DFT results

With HSE06 on r2SCAN geometries, we obtain for interstitial Li atom at an edge-type threading dislocation (a-type) in silicon carbide in P6₃mc (polytype 4H, 1/3⟨11-20⟩(11̄00) slip system, ξ = [0001], minimum-energy core among those found, linear defect density of 1 per 10.1 Å) (remark: the same calculation in r2SCAN missed its lab check in Si; the clean core has a lower form, which was corrected for; may not be converged with the cell's size; a better reconstructed core would probably bind less) a binding energy to the dislocation (positive = attractive) for a mid-gap Fermi level, charge state -1 at the core and +1 in the bulk of 2.67 eV and a binding energy to the dislocation in charge state +1 (positive = attractive) of 2.30 eV.

With r2SCAN meta-GGA, we obtain for Mo_i at the core of the vacancy-type Frank partial dislocation in silicon in Fd3̄m (Burgers vector 1/3⟨111⟩, line along ⟨110⟩, fault plane (111), core structure: 5/7 ring, with every atom fourfold, one defect per 15.4 Å of line) (remark: this method missed its lab check) a binding energy to the dislocation in charge state 0 (positive = attractive) of 1.13 eV and a binding energy to the dislocation in charge state +1 (positive = attractive) of 1.22 eV.